Within r2SCAN, MgGa3 (Pm-3m) is found to have a lowest zone-centre optic mode frequency (negative when imaginary) of 95.52 1/cm.
LaTaO4 (P-4m2) was studied in PBEsol, where its lowest zone-centre optic mode frequency (negative when imaginary) equals -207.3 1/cm.